[DFT (PBEsol)] Al6Cu [C2/m]: a = 4.916 angstrom, b-axis lattice constant = 2.816 angstrom, c lattice constant = 15.64 angstrom, ρ = 3.477 g cm⁻³, average distance from each atom to its closest neighbor = 2.709 angstrom, average bond length from Cu to its 12 closest atoms = 2.697 angstrom
[hybrid DFT (HSE06)] Ta3Mo4Cr [P4/mmm] (remark: doubtful: it includes the strain energy of another functional's geometry): formation energy = 0.01 eV/atom
[r2SCAN+rVV10] ordered Sn0.4Si0.2Ge0.4 (010) [C2/m], 5.7 Å thick layer: DOS within ~0.2 eV of EF = 0.378 states/eV per atom
[DFT (r2SCAN)] spinel In2CdSe4 [Fd-3m]: a = 11.44 angstrom
[PET-OMAD-S (machine-learned potential)] TlSe-type InKS2 (101) [I4/mcm], 12.6 Å thick layer: surface energy per unit area = 0.47 J/m^2
[DFT-LDA] ordered MoS1.5Te0.5 [P2/m], neutral H at an interstitial site (H(i)), relative to the pure elements, supercell of 24 atoms (remark: doubtful: it includes the strain energy of another functional's geometry): formation enthalpy = 0.90 eV
[PBEsol0] O1-NiO2 [P-3m1]: calculated largest energy gap near the Fermi level = 3.023 eV, calculated energy gap between occupied and unoccupied states = 3.023 eV
[PBEsol+DMFT] Ti2HfCr3N6 [P3m1], neutral N-site vacancy (VN) (site 2 of 6), supercell of 48 atoms: maximum dynamically screened moment of a d shell in the paramagnetic state = 2.692 μB, highest instantaneous on-site magnetic moment of the d electrons = 2.970 μB